Relaxed structures from a DFT study of Zr on Si's site near the interface of orthorhombic Hf0.5Zr0.5O2(100) on amorphous SiO2

They can include metastable forms and reference structures, such as a clean host or a free molecule. Learned potentials proposed many of the starting structures, and made any amorphous part.

A periodic cell (Hf25O174Si36Zr26, charge -1, net moment 1 μB), relaxed in r2SCAN:
261
Lattice="11.3069 0 0 0.0483 11.343 0 0 0 25.8547" pbc="T T T"
O 9.689 7.999 0.005
O 11.187 10.27 0.026
O 6.724 1.075 0.154
O 2.886 6.011 0.162
O 4.956 7.645 0.219
O 7.269 8.851 0.239
O 9.305 1.891 0.275
O 0.355 6.797 0.306
O 4.881 4.131 0.384
O 2.443 10.922 0.371
Zr 9.109 4.136 0.945
Zr 2.407 1.851 0.965
Hf 1.097 4.99 0.962
Hf 3.559 9.307 1.063
Zr 11.292 8.615 1.201
Zr 4.645 5.841 1.313
Zr 6.828 10.7 1.278
Hf 10.457 0.622 1.438
Hf 5.9 2.791 1.355
Hf 8.226 7.409 1.397
O 8.792 10.754 1.728
O 4.242 1.611 1.772
O 10.914 3.691 1.811
O 6.599 6.206 1.846
O 1.866 8.452 1.861
O 7.678 3.331 2.417
O 2.017 3.422 2.431
O 5.303 10.094 2.395
O 0.931 1.099 2.455
O 8.894 5.62 2.567
O 4.16 7.917 2.644
O 9.9 7.94 2.559
O 6.469 1.032 2.734
O 3.178 5.596 2.655
O 11.028 10.249 2.679
O 0.684 6.137 2.915
O 7.471 8.697 2.946
O 5.273 4.061 2.98
O 3.002 10.733 3.019
O 9.774 1.63 3.097
Zr 4.586 0.525 3.627
Zr 0.248 2.869 3.624
Zr 2.421 7.347 3.63
Zr 7.059 5.132 3.654
Zr 9.262 9.712 3.732
Hf 7.933 1.828 4.02
Hf 3.416 4.099 4.027
Hf 10.297 6.317 4.019
Hf 5.642 8.604 3.964
Hf 1.248 10.897 3.987
O 3.482 2.007 4.442
O 10.314 4.254 4.493
O 5.815 6.547 4.451
O 1.22 8.807 4.477
O 8.07 11.112 4.51
O 0.493 1.301 5.028
O 5.054 10.354 5.032
O 7.277 3.573 5.051
O 2.741 5.834 5.121
O 9.552 8.109 5.056
O 1.667 3.576 5.22
O 8.461 5.845 5.21
O 3.925 8.102 5.236
O 6.165 1.313 5.322
O 10.704 10.399 5.262
O 9.15 2.029 5.737
O 4.669 4.266 5.702
O 0.177 6.539 5.699
O 6.942 8.821 5.667
O 2.469 11.102 5.701
Zr 2.293 1.827 6.297
Zr 9.093 4.099 6.307
Zr 4.567 6.37 6.296
Zr 0.052 8.646 6.283
Zr 6.835 10.912 6.299
Hf 10.347 0.654 6.617
Hf 8.096 7.435 6.611
Hf 3.641 9.699 6.616
Hf 5.838 2.898 6.673
Hf 1.353 5.156 6.671
O 10.946 3.981 7.128
O 6.423 6.228 7.103
O 1.921 8.582 7.097
O 8.664 10.848 7.149
O 4.123 1.743 7.175
O 0.819 1.143 7.6
O 9.867 7.972 7.646
O 7.614 3.446 7.717
O 3.133 5.685 7.696
O 5.39 10.26 7.684
O 8.787 5.699 7.84
O 4.289 7.989 7.822
O 11.006 10.24 7.814
O 1.986 3.421 7.938
O 6.505 1.18 7.964
O 0.718 6.3 8.318
O 7.48 8.583 8.322
O 9.741 1.776 8.388
O 5.205 3.97 8.405
O 3.042 10.834 8.359
Zr 6.963 5.211 8.942
Zr 2.487 7.47 8.874
Zr 9.181 9.746 8.889
Zr 4.737 0.656 8.98
Zr 0.149 2.935 8.958
Hf 1.189 10.875 9.13
Hf 10.188 6.441 9.215
Hf 5.663 8.733 9.312
Hf 7.917 1.938 9.356
Hf 3.422 4.079 9.372
O 1.154 8.811 9.601
O 5.718 6.654 9.726
O 10.34 4.407 9.803
O 8.186 11.255 9.919
O 3.51 1.993 9.971
O 0.565 1.265 10.13
O 2.702 5.857 10.26
O 9.547 8.176 10.258
O 5.074 10.486 10.326
O 7.19 3.696 10.421
O 8.344 6.017 10.432
O 3.812 8.252 10.409
O 10.666 10.426 10.353
O 6.165 1.457 10.632
O 1.608 3.568 10.649
O 0.042 6.611 10.999
O 6.955 8.955 10.989
O 2.188 10.912 11.045
O 9.179 2.203 11.077
O 4.642 4.335 11.074
Zr 4.466 6.495 11.433
Zr 0.107 8.715 11.417
Zr 2.163 1.596 11.495
Zr 8.983 4.273 11.515
Hf 10.045 0.468 11.683
Zr 6.754 10.984 11.691
Hf 1.217 5.294 11.844
Hf 8.18 7.555 11.906
Hf 5.939 3.092 12.107
O 1.798 8.381 12.281
Hf 3.34 9.642 12.271
O 6.304 6.463 12.373
O 10.877 4.022 12.532
O 8.484 11.19 12.576
O 0.282 1.513 12.659
O 3.005 5.838 12.836
O 3.479 0.887 12.916
O 4.369 7.965 12.909
O 9.912 8.2 12.889
O 8.756 5.867 13.04
O 10.986 10.367 12.965
O 6.079 1.294 13.131
O 5.239 10.37 13.219
O 1.908 3.306 13.286
O 7.506 3.791 13.285
Si 0.291 2.917 13.437
O 4.534 3.41 13.598
O 7.424 8.487 13.601
Si 4.809 0.521 13.794
O 0.791 5.913 13.793
Si 10.373 9.288 14.015
Zr 5.919 7.531 14.079
Si 7.926 5.104 14.225
O 2.726 9.949 14.19
Si 2.278 6.161 14.305
Si 3.168 3.55 14.39
O 0.346 8.725 14.826
O 11.098 2.719 14.916
O 6.68 5.866 14.92
O 2.638 7.494 15.149
O 2.907 4.939 15.181
Si 1.915 8.97 15.151
O 9.272 9.622 15.162
O 4.756 0.713 15.424
O 2.85 2.398 15.497
O 8.983 4.893 15.455
O 0.396 0.292 15.996
Si 11.106 1.771 16.217
Si 4.097 1.873 16.373
O 9.597 7.342 16.449
O 9.548 1.58 16.616
O 5.058 3.188 16.552
Si 9.294 8.929 16.636
Si 9.528 5.745 16.721
O 1.839 9.542 16.693
O 10.928 5.056 17.17
Si 0.609 10.487 17.153
O 7.517 3.085 17.313
O 0.58 2.61 17.362
O 7.838 9.109 17.411
O 10.514 9.671 17.425
Si 6.058 3.595 17.752
O 3.674 1.431 17.883
Si 8.724 2.186 17.86
O 8.652 5.557 18.056
Si 11.144 3.795 18.175
O 6.115 5.168 18.171
O 0.941 11.31 18.512
O 8.096 0.958 18.691
O 9.757 3.111 18.716
Si 7.14 8.895 18.896
O 5.591 2.747 19.05
Si 7.391 5.797 18.996
O 5.519 9.026 19.166
Si 4.272 1.861 19.346
O 7.391 7.368 19.316
O 0.726 4.259 19.417
O 1.306 6.875 19.696
O 7.846 9.955 19.887
Si 8.49 0.066 19.974
Si 0.364 10.94 19.975
O 4.714 0.526 20.119
O 0.588 9.359 20.083
O 10.115 11.256 20.058
O 3.331 2.67 20.408
O 7.527 5.042 20.413
Si 1.202 5.417 20.406
O 3.125 8.707 20.386
Si 1.587 8.217 20.571
Si 4.733 8.774 20.593
O 2.676 5.112 20.962
O 1.023 0.435 21.14
O 5.124 4.366 21.206
O 8.026 0.855 21.28
O 5.231 7.428 21.344
Si 3.614 3.911 21.452
Si 4.71 0.153 21.7
Si 6.632 4.612 21.689
O 0.207 5.521 21.682
O 5.112 9.93 21.669
O 1.121 7.932 22.099
O 7.263 3.244 22.248
O 3.289 0.386 22.371
Si 7.266 1.649 22.429
O 5.766 1.059 22.52
Si 1.721 0.654 22.568
O 6.551 5.768 22.824
Si 0.484 6.625 22.845
Si 5.497 7.006 22.894
O 3.427 3.666 23.046
O 1.437 2.144 23.133
O 4.119 6.65 23.644
O 10.427 6.796 23.683
O 6.185 8.217 23.742
O 1.235 10.932 23.674
O 8.096 1.386 23.793
O 1.646 6.197 23.861
Si 2.534 2.856 24.144
Si 2.859 6.94 24.666
O 3.317 1.727 24.97
O 2.693 8.476 25.134
Si 5.885 8.679 25.25
Si 7.924 1.91 25.289
Si 10.201 6.459 25.274
Si 1.137 11.107 25.265
O 1.881 3.594 25.484
O 10.692 4.814 25.52
O 7.436 3.416 25.625
O 5.209 10.105 25.62
O 0.588 1.234 25.776
O 8.644 5.913 25.801

A periodic cell (Hf25O174Si36Zr26), relaxed in r2SCAN:
261
Lattice="11.3069 0 0 0.0483 11.343 0 0 0 25.8547" pbc="T T T"
O 9.69 7.996 0.007
O 11.186 10.273 0.033
O 6.726 1.074 0.16
O 2.885 6.007 0.171
O 4.958 7.642 0.221
O 7.271 8.845 0.246
O 9.305 1.888 0.282
O 0.349 6.787 0.318
O 4.881 4.123 0.396
O 2.445 10.915 0.374
Zr 9.111 4.129 0.945
Hf 1.096 4.977 0.947
Zr 2.416 1.847 0.961
Hf 3.561 9.293 1.044
Zr 11.293 8.612 1.198
Zr 4.648 5.839 1.311
Zr 6.83 10.696 1.272
Hf 10.461 0.619 1.437
Hf 5.908 2.785 1.359
Hf 8.231 7.406 1.4
O 8.794 10.749 1.737
O 4.248 1.607 1.78
O 10.915 3.691 1.82
O 6.601 6.204 1.856
O 1.866 8.451 1.869
O 7.684 3.331 2.426
O 2.024 3.423 2.438
O 5.309 10.096 2.397
O 0.933 1.1 2.46
O 8.897 5.618 2.582
O 4.165 7.92 2.646
O 9.906 7.938 2.563
O 6.479 1.03 2.744
O 3.198 5.597 2.671
O 11.034 10.246 2.684
O 0.695 6.136 2.933
O 5.282 4.051 2.997
O 7.477 8.692 2.957
O 3.006 10.739 3.034
O 9.78 1.628 3.107
Zr 4.59 0.523 3.623
Zr 0.255 2.868 3.621
Zr 2.422 7.346 3.621
Zr 7.06 5.13 3.655
Zr 9.265 9.712 3.725
Hf 7.941 1.827 4.02
Hf 3.422 4.096 4.03
Hf 10.304 6.314 4.019
Hf 5.644 8.606 3.958
Hf 1.252 10.898 3.985
O 3.489 2.005 4.457
O 10.321 4.252 4.509
O 5.819 6.548 4.466
O 1.226 8.805 4.49
O 8.081 11.113 4.524
O 0.499 1.299 5.033
O 5.061 10.354 5.035
O 7.286 3.572 5.06
O 2.745 5.834 5.134
O 9.559 8.108 5.062
O 1.671 3.574 5.235
O 8.464 5.845 5.228
O 3.928 8.104 5.241
O 6.173 1.314 5.337
O 10.705 10.399 5.268
O 4.678 4.27 5.718
O 0.175 6.536 5.721
O 6.948 8.824 5.677
O 2.469 11.101 5.715
O 9.156 2.031 5.755
Zr 2.301 1.822 6.294
Zr 9.099 4.098 6.305
Zr 4.567 6.374 6.286
Zr 0.063 8.647 6.276
Zr 6.845 10.909 6.296
Hf 10.356 0.65 6.612
Hf 8.107 7.443 6.603
Hf 3.648 9.699 6.611
Hf 5.852 2.9 6.669
Hf 1.359 5.155 6.673
O 6.424 6.24 7.118
O 1.928 8.578 7.115
O 4.131 1.76 7.19
O 10.943 3.984 7.156
O 8.668 10.854 7.17
O 0.818 1.149 7.603
O 7.62 3.45 7.727
O 3.142 5.681 7.71
O 9.877 7.973 7.653
O 5.394 10.266 7.682
O 4.298 7.991 7.832
O 11.016 10.238 7.819
O 8.772 5.708 7.863
O 6.516 1.183 7.984
O 1.99 3.417 7.951
O 0.73 6.277 8.348
O 7.493 8.59 8.335
O 9.755 1.767 8.417
O 5.235 3.984 8.429
O 3.051 10.839 8.367
Zr 6.941 5.239 8.93
Zr 2.497 7.471 8.878
Zr 9.199 9.752 8.893
Zr 4.735 0.669 8.975
Zr 0.165 2.918 8.955
Hf 1.198 10.86 9.135
Hf 10.193 6.456 9.204
Hf 5.672 8.754 9.303
Hf 7.929 1.941 9.355
Hf 3.426 4.086 9.371
O 1.15 8.79 9.616
O 5.742 6.667 9.735
O 10.303 4.387 9.822
O 3.523 2.008 9.992
O 8.226 11.277 9.962
O 0.597 1.258 10.118
O 2.723 5.862 10.278
O 9.545 8.172 10.261
O 5.109 10.505 10.313
O 7.308 3.717 10.421
O 8.383 5.991 10.442
O 3.833 8.258 10.418
O 10.681 10.419 10.364
O 6.179 1.494 10.642
O 1.597 3.579 10.643
O 11.314 6.569 11.025
O 6.96 8.959 11.007
O 9.183 2.22 11.129
O 4.682 4.341 11.063
O 2.203 10.9 11.054
Zr 4.478 6.508 11.446
Zr 0.1 8.698 11.432
Zr 2.168 1.583 11.501
Zr 9.054 4.297 11.508
Hf 10.017 0.448 11.693
Zr 6.749 10.997 11.701
Hf 1.249 5.3 11.857
Hf 8.162 7.557 11.914
Hf 5.928 3.084 12.109
O 1.803 8.341 12.269
Hf 3.333 9.625 12.291
O 6.32 6.448 12.373
O 10.882 4.018 12.543
O 0.28 1.503 12.642
O 8.474 11.168 12.607
O 3.473 0.883 12.93
O 3.038 5.828 12.852
O 4.39 7.957 12.929
O 9.895 8.185 12.896
O 8.787 5.812 13.02
O 10.98 10.346 12.964
O 6.071 1.293 13.137
O 7.544 3.755 13.232
O 5.237 10.37 13.207
O 1.913 3.297 13.281
Si 0.298 2.897 13.439
O 4.537 3.401 13.585
O 7.425 8.434 13.637
Si 4.804 0.511 13.805
O 0.815 5.898 13.798
Si 10.368 9.271 14.026
Zr 5.921 7.478 14.111
Si 7.946 5.054 14.212
O 2.714 9.928 14.192
Si 2.299 6.145 14.322
Si 3.175 3.53 14.395
O 0.348 8.695 14.815
O 11.101 2.694 14.912
O 6.678 5.788 14.889
O 2.925 4.918 15.189
O 2.65 7.481 15.16
Si 1.909 8.95 15.165
O 9.27 9.609 15.168
O 4.756 0.693 15.43
O 8.995 4.865 15.443
O 2.855 2.372 15.488
O 0.387 0.27 15.999
Si 11.101 1.751 16.222
Si 4.095 1.852 16.384
O 9.586 7.32 16.43
O 5.053 3.17 16.548
O 9.541 1.569 16.61
Si 9.286 8.907 16.642
Si 9.528 5.725 16.718
O 1.829 9.524 16.7
O 10.928 5.04 17.167
Si 0.599 10.47 17.164
O 7.511 3.068 17.308
O 0.578 2.595 17.358
O 7.83 9.084 17.41
O 10.509 9.644 17.429
Si 6.054 3.579 17.752
O 3.668 1.413 17.889
Si 8.718 2.17 17.859
O 8.642 5.539 18.044
Si 11.142 3.779 18.177
O 6.111 5.154 18.165
O 0.931 11.296 18.516
O 8.094 0.941 18.69
O 9.752 3.096 18.711
Si 7.135 8.876 18.9
O 5.586 2.731 19.047
Si 7.387 5.78 18.994
O 5.516 9.008 19.167
O 7.391 7.349 19.317
Si 4.269 1.845 19.353
O 0.722 4.244 19.418
O 1.295 6.86 19.697
O 7.843 9.939 19.885
Si 8.485 0.051 19.976
Si 0.358 10.925 19.983
O 4.716 0.513 20.126
O 0.584 9.345 20.089
O 10.11 11.241 20.064
O 3.327 2.657 20.41
O 7.525 5.02 20.408
Si 1.197 5.402 20.407
O 3.121 8.69 20.383
Si 1.584 8.201 20.572
Si 4.727 8.758 20.594
O 2.672 5.101 20.961
O 1.02 0.424 21.143
O 5.122 4.355 21.201
O 8.02 0.842 21.281
O 5.226 7.412 21.346
Si 3.613 3.901 21.449
Si 4.71 0.136 21.707
Si 6.63 4.596 21.686
O 0.205 5.504 21.687
O 5.104 9.912 21.672
O 1.128 7.915 22.104
O 7.255 3.229 22.253
O 3.289 0.376 22.377
Si 7.263 1.634 22.431
O 5.767 1.036 22.532
Si 1.721 0.642 22.568
O 6.55 5.752 22.823
Si 0.484 6.61 22.846
Si 5.498 6.99 22.893
O 3.429 3.659 23.046
O 1.438 2.131 23.139
O 4.121 6.64 23.652
O 10.428 6.788 23.687
O 6.191 8.2 23.744
O 1.235 10.922 23.678
O 8.098 1.378 23.796
O 1.641 6.182 23.872
Si 2.537 2.847 24.139
Si 2.857 6.926 24.665
O 3.322 1.724 24.975
O 2.69 8.463 25.139
Si 5.891 8.67 25.246
Si 7.926 1.906 25.288
Si 10.2 6.453 25.274
Si 1.138 11.104 25.266
O 1.884 3.587 25.483
O 10.691 4.804 25.519
O 7.438 3.412 25.633
O 5.214 10.097 25.617
O 0.593 1.231 25.783
O 8.646 5.909 25.812

A periodic cell (Hf25O174Si36Zr26, charge +2), relaxed in r2SCAN:
261
Lattice="11.3069 0 0 0.0483 11.343 0 0 0 25.8547" pbc="T T T"
O 9.699 7.993 0.017
O 11.215 10.281 0.036
O 6.761 1.065 0.151
O 2.872 6.007 0.176
O 4.934 7.662 0.232
O 9.327 1.876 0.285
O 0.343 6.765 0.333
O 7.265 8.818 0.269
O 4.873 4.089 0.438
O 2.482 10.929 0.363
Zr 2.474 1.85 0.919
Hf 1.098 4.958 0.928
Zr 9.138 4.113 0.953
Hf 3.568 9.295 1.061
Zr 11.328 8.607 1.173
Zr 4.665 5.841 1.273
Zr 6.867 10.694 1.26
Hf 10.503 0.608 1.432
Hf 5.949 2.766 1.375
Hf 8.259 7.395 1.415
O 4.292 1.564 1.777
O 10.947 3.675 1.837
O 8.832 10.716 1.751
O 6.612 6.185 1.873
O 1.887 8.435 1.912
O 7.737 3.311 2.45
O 2.078 3.413 2.447
O 5.39 10.077 2.435
O 0.986 1.085 2.464
O 8.929 5.608 2.605
O 9.965 7.918 2.568
O 6.534 1.017 2.75
O 3.292 5.587 2.7
O 4.202 7.93 2.688
O 11.087 10.229 2.69
O 5.344 3.982 3.047
O 0.758 6.107 2.965
O 7.537 8.631 3.019
O 3.063 10.704 3.033
O 9.834 1.601 3.123
Zr 4.65 0.49 3.614
Zr 0.32 2.842 3.608
Zr 2.465 7.316 3.623
Zr 7.098 5.102 3.654
Zr 9.318 9.686 3.72
Hf 7.998 1.803 4.02
Hf 3.482 4.066 4.025
Hf 10.354 6.295 4.017
Hf 5.695 8.579 3.981
Hf 1.308 10.877 3.975
O 3.551 1.968 4.479
O 10.376 4.231 4.521
O 5.873 6.517 4.516
O 1.304 8.786 4.53
O 8.134 11.083 4.551
O 0.573 1.27 5.041
O 7.353 3.547 5.079
O 9.628 8.083 5.083
O 5.121 10.329 5.071
O 1.736 3.545 5.249
O 2.814 5.806 5.161
O 8.51 5.828 5.252
O 4.003 8.073 5.313
O 10.764 10.371 5.272
O 6.229 1.29 5.351
O 7.006 8.796 5.742
O 2.537 11.059 5.739
O 9.223 2 5.77
O 4.734 4.24 5.752
O 0.235 6.506 5.751
Zr 2.383 1.786 6.282
Zr 9.177 4.068 6.284
Zr 4.636 6.334 6.297
Zr 0.145 8.618 6.267
Zr 6.905 10.88 6.299
Hf 10.431 0.618 6.592
Hf 8.182 7.41 6.61
Hf 3.717 9.67 6.644
Hf 5.919 2.867 6.663
Hf 1.438 5.124 6.663
O 4.204 1.721 7.24
O 11.028 3.948 7.162
O 6.48 6.242 7.195
O 2.004 8.546 7.177
O 8.732 10.824 7.204
O 0.89 1.119 7.604
O 7.687 3.412 7.723
O 9.947 7.941 7.675
O 5.473 10.226 7.75
O 3.215 5.656 7.755
O 11.096 10.197 7.814
O 8.86 5.664 7.865
O 4.383 7.954 7.946
O 6.584 1.139 7.991
O 2.094 3.385 7.963
O 9.841 1.715 8.435
O 0.834 6.234 8.391
O 7.568 8.553 8.447
O 3.131 10.817 8.405
O 5.311 3.98 8.46
Zr 0.266 2.879 8.922
Zr 7.026 5.186 8.912
Zr 2.573 7.429 8.927
Zr 9.288 9.718 8.876
Zr 4.808 0.63 8.986
Hf 1.262 10.831 9.119
Hf 10.295 6.414 9.18
Hf 8.008 1.882 9.314
Hf 3.499 4.093 9.376
Hf 5.741 8.713 9.363
O 1.233 8.759 9.684
O 10.415 4.35 9.806
O 5.952 6.665 9.963
O 8.281 11.192 10.017
O 0.699 1.236 10.114
O 3.67 2.015 10.067
O 9.625 8.114 10.273
O 7.406 3.639 10.363
O 2.884 5.857 10.364
O 8.482 5.916 10.404
O 5.136 10.446 10.433
O 10.759 10.37 10.372
O 3.934 8.207 10.536
O 6.27 1.425 10.62
O 1.711 3.565 10.637
O 2.278 10.89 11.013
O 9.252 2.146 11.134
O 4.818 4.38 11.115
O 0.119 6.561 11.06
O 6.993 8.895 11.263
Zr 9.184 4.19 11.448
Zr 2.244 1.569 11.489
Zr 0.172 8.663 11.47
Zr 4.659 6.462 11.605
Hf 10.091 0.393 11.7
Zr 6.873 10.984 11.727
Hf 8.262 7.429 11.771
Hf 1.351 5.263 11.873
Hf 5.959 3 12.023
Hf 3.468 9.648 12.127
O 1.908 8.457 12.323
O 11 3.954 12.48
O 0.365 1.431 12.625
O 8.56 11.144 12.675
O 3.54 0.657 12.891
O 9.065 5.744 12.888
O 3.132 5.829 12.906
O 6.66 6.305 12.878
O 9.702 8.26 12.923
O 4.567 7.963 12.981
O 11.033 10.296 12.965
O 6.129 1.226 13.116
O 7.478 3.832 13.085
O 1.954 3.235 13.292
Si 0.337 2.826 13.423
O 5.359 10.303 13.406
O 4.529 3.224 13.547
Si 7.721 5.34 13.723
Si 4.865 0.506 13.837
O 0.895 5.869 13.807
Si 10.308 9.3 14.037
Si 3.207 3.428 14.418
Si 2.37 6.068 14.367
O 2.964 9.757 14.357
O 0.327 8.637 14.727
O 10.984 2.627 14.828
Zr 4.862 8.631 14.781
O 6.779 8.361 15.114
O 2.976 4.825 15.208
O 2.691 7.445 15.208
Si 1.845 8.902 15.183
O 9.229 9.708 15.156
O 8.074 5.409 15.293
O 4.786 0.657 15.459
O 2.824 2.251 15.47
O 5.941 7.374 15.832
O 0.325 0.309 16.033
Si 10.973 1.775 16.21
Si 4.059 1.798 16.417
O 9.431 7.429 16.376
O 4.932 3.172 16.529
Si 9.067 5.863 16.541
O 9.415 1.571 16.586
O 10.38 4.908 16.714
Si 9.15 9.005 16.65
O 1.728 9.517 16.68
O 7.386 3.123 17.215
Si 0.52 10.495 17.189
O 0.4 2.732 17.287
O 10.439 9.671 17.408
O 7.782 9.258 17.509
Si 5.942 3.63 17.72
Si 8.557 2.197 17.813
O 3.666 1.324 17.907
Si 10.829 3.931 17.966
O 8.418 5.669 17.986
O 5.929 5.201 18.122
O 0.911 11.28 18.541
O 7.913 0.987 18.654
O 9.563 3.16 18.651
O 5.518 2.773 19.019
Si 7.175 5.875 18.966
Si 7.027 8.987 18.951
O 0.377 4.658 19.095
O 5.405 9.161 19.204
O 7.198 7.436 19.321
Si 4.252 1.834 19.364
O 1.256 7.038 19.685
O 9.961 0.043 19.937
Si 8.372 0.141 19.958
O 7.747 10.015 19.972
Si 0.244 11.007 19.999
O 4.783 0.565 20.18
O 0.412 9.435 20.226
Si 1.033 5.54 20.259
O 3.25 2.626 20.366
O 7.36 5.076 20.351
O 3.009 8.887 20.411
Si 1.498 8.333 20.626
Si 4.618 8.877 20.626
O 2.473 5.023 20.739
O 4.961 4.44 21.141
O 0.887 0.52 21.159
O 7.957 0.967 21.255
O 5.079 7.495 21.34
Si 3.463 3.927 21.35
Si 6.475 4.652 21.636
O 0.123 5.598 21.605
Si 4.679 0.2 21.763
O 5.021 9.968 21.758
O 7.098 3.3 22.233
O 1.113 7.954 22.156
O 3.22 0.493 22.324
Si 7.202 1.714 22.435
Si 1.649 0.692 22.557
O 5.738 1.057 22.626
O 6.431 5.805 22.774
Si 0.443 6.625 22.825
Si 5.408 7.056 22.871
O 3.282 3.727 22.959
O 1.34 2.154 23.177
O 4.052 6.704 23.664
O 10.396 6.773 23.691
O 6.15 8.226 23.742
O 1.242 10.931 23.667
O 8.108 1.487 23.764
O 1.587 6.174 23.871
Si 2.486 2.883 24.098
Si 2.788 6.94 24.673
O 3.324 1.773 24.92
O 2.612 8.466 25.196
Si 7.95 1.919 25.281
Si 10.195 6.443 25.275
Si 5.887 8.676 25.252
Si 1.168 11.107 25.254
O 1.879 3.597 25.479
O 10.691 4.787 25.523
O 5.224 10.105 25.649
O 7.451 3.413 25.677
O 0.627 1.231 25.795
O 8.655 5.898 25.84
